Computed values

## reaction C$_2$F$_5$Cl(g) + e⁻ → CF$_2$ClCF$_2$⁻(g, weakly bound fragment complex) + F(g), parent molecule: chloropentafluoroethane
PBE0-D3(BJ)//ωB97X-D3(BJ) results
remark: not checked against measurements
thermochemical threshold energy at 0 K: 2.84 eV